Calculated properties

Q: What does PBE0 give for N substituting for O (site 2 of 3) in NaGeSbO5 (space group C2/c) (1 in 20)?
A: The calculated largest gap near EF is 3.808 eV, the calculated HOMO-LUMO energy gap ΔEHL is 3.808 eV, the total spin magnetic moment of the cell is 1 Bohr magnetons and the highest spin moment of any atom is 0.685 Bohr magnetons.

Q: What does PBEsol give for a tin-on-silicon substitution in V3Mn4Si (space group R-3m) (1 in 4)?
A: The DOS within ~0.4 eV of EF is 0.627 states/eV per atom, the spin polarization around the Fermi energy is -28.76 %, the total spin magnetic moment of the cell is 3.792 Bohr magnetons and the highest spin moment of any atom is 0.568 Bohr magnetons.

Task: estimate the DD-r²SCANH result for Bi2Ge3O9 (space group P63/m).
Answer: calculated largest gap near EF 5.624 eV and calculated HOMO-LUMO energy gap ΔEHL 5.624 eV

Task: estimate the r2SCAN result for a neutral zinc antisite on the beryllium site (site 1 of 2) in Be2ZnTe3 (space group Cc) (36-atom cell).
Answer: mean outward relaxation of the nearest neighbours around the defect 0.139 Å and largest host-atom relaxation distance 0.149 Å

Q: What does GAM give for the (110) facet of Mg2SSe (space group I-42d) (12.3 Å film)?
A: The conduction band minimum below the vacuum level is 3.15 eV.

Q: What does PBEsol give for a nitrogen-on-oxygen substitution (site 1 of 2) in LuH2O2Cl (space group Pnma) (1 in 16)?
A: The total spin magnetic moment of the cell is 1 Bohr magnetons.

Task: estimate the TASK result for the (100) facet of SrTeF6 (space group C2/m) (8.9 Å film).
Answer: conduction band minimum below the vacuum level 1.13 eV

Task: estimate the PBEsol result for AuCu2Mg (space group F222).
Answer: atomic volume 14.2 Å^3/atom

Measurements on CaAg2Ge2 (I4/mmm) find a = 4.33, c = 10.93 Å (ThCr2Si2 type).
Task: estimate the r2SCAN result for CaAg2Ge2 (space group I4/mmm).
Answer: a-axis lattice constant 4.317 Å and lattice parameter c 10.93 Å

Q: What does HSE06 give for CsRbSe6 (space group P1)?
A: The calculated electronic band gap is 1.98 eV.

Task: estimate the PBEsol result for the (010) facet of IrGaAl4 (space group I41/amd) (10.5 Å film).
Answer: DOS within ~0.2 eV of EF 0.391 states/eV per atom

Q: What does HISS give for the (010) facet of Ta3O7F (space group Cmmm) (10.7 Å film) (remark: doubtful: it includes the strain energy of another functional's geometry)?
A: The surface energy σ is 1.34 J/m^2.